{"formula": "bare (-111) surface of monoclinic ZrO2", "case": "Br atom (bonded to H, and to Zr of the surface) of intact adsorbed HBr, at a coverage of 0.75/nm²", "xc": "PBEsol ΔSCF on r2SCAN+rVV10 geometries", "remark": "not checked against measurements; at best metastable, as a reacted form is lower", "Br 3d5/2 BE shift (reference: Br attached to H in HBr vapor) [eV]": -0.69}
{"formula": "uncovered (111) face of palladium", "case": "Br atom (bonded to 3 Pd of the surface) of reacted HBr (split into Br (on Pd) and H (on Pd)), at a coverage of 0.95/nm²", "xc": "r2SCAN ΔSCF on r2SCAN+rVV10 geometries", "remark": "not checked against measurements; other products may be lower", "Br 3d5/2 binding energy shift relative to Br bonded to H in gas-phase HBr (work function of the adsorbate-free surface added) [eV]": -3.52, "Br 3d5/2 BE shift, initial-state part (adsorbate-free surface WF added, reference: Br bonded to H in gas-phase HBr) [eV]": 0.78, "electronic relaxation part of the work-function-corrected bromine 3d5/2 XPS shift vs. Br attached to H in HBr vapour (Φ of the adsorbate-free surface added) [eV]": -4.30}
{"formula": "α-cristobalite SiO2(101) with 4.9 OCH3 per nm²", "case": "Br atom (bonded to C of the surface; accepting an H bond from O) of reacted HBr (split into CH3Br (with CH3 from the slab, with no bond to the surface) and H (on O)), coverage 0.61 per nm²", "xc": "HSE06 ΔSCF on r2SCAN+rVV10 geometries", "remark": "not checked against measurements; other products may be lower", "Br 3d5/2 BE shift (reference: Br attached to H in HBr vapor) [eV]": -1.95}
{"formula": "clean α-Al2O3(0001)", "case": "Br atom (bonded to Ti, and to Al of the surface; Br-Ti 2.77 Å, Br-surface Al 2.39 Å; one of 2 alike) of intact adsorbed TiBr4, at a coverage of 0.73/nm²", "xc": "PBEsol ΔSCF on r2SCAN+rVV10 geometries", "remark": "not checked against measurements; partly dissociated, with a bond stretched by over 18%", "Br 3d5/2 BE shift (reference: Br attached to Ti in TiBr4 vapor) [eV]": -1.67}
{"formula": "uncovered (111) face of copper", "case": "Br atom (bonded to 3 Cu of the surface; one of 2 alike) of reacted GaBr3 (split into BrGa (on Cu) and 2 × Br (on Cu)), at a coverage of 1.14/nm²", "xc": "PBEsol ΔSCF on r2SCAN+rVV10 geometries", "remark": "not checked against measurements; other products may be lower", "Br 3d5/2 binding energy shift relative to Br bonded to Ga in gas-phase GaBr3 (work function of the adsorbate-free surface added) [eV]": -2.69}